First-principles data

compound; space group; system; functional; remark; isotropic hyperfine parameter a(⁶⁹Ga) [MHz]; anisotropic part (A∥ − a_iso)/2 of the ⁶⁹Ga hyperfine interaction [MHz]
gallium phosphide; -; H in an interstitial position neighboring P-site O, charge +1, spin 1/2, about Cs symmetry, nucleus: Ga with 4 P at 2.36 Å, 3.74 Å from the atom with the most spin; r2SCAN on HSE06 geometries; "this charge is never the stable one; the isotropic part lacks core polarization; in a test radical the isotropic part was over 25% off the all-electron value"; 78.7; 5.19
magnesium oxide; -; Mg-site Li neighboring Mg-site Ga, charge -1, spin 1/2, about C2v symmetry, nucleus: Ga with 4 O at 2.03 to 2.19 Å, part of the defect and with the most spin; PBEsol on HSE06 geometries; "this charge is never the stable one; the isotropic part lacks core polarization"; 6219; 9.62
gallium nitride; -; W in an interstitial position, charge +1, spin 1/2, about Cs symmetry, nucleus: Ga with 2 N at 1.87 to 1.89 Å and 1 W at 2.34 Å, 2.34 Å from the atom with the most spin, mean of 2 alike; HSE06; the isotropic part lacks core polarization; 92.3; 15.0
beta-Ga2O3; C2/m; Ge on Ga's site next to Zn on Ga's site, charge +1, spin 1/2, on the Ga site with 4 O at a mean 1.84 Å and the Ga site with 4 O at a mean 1.84 Å, about C1 symmetry, nucleus: Ga with 4 O at 1.81 to 1.91 Å, 1.91 Å from the atom with the most spin; HSE06; the isotropic part lacks core polarization; -65.8; -0.96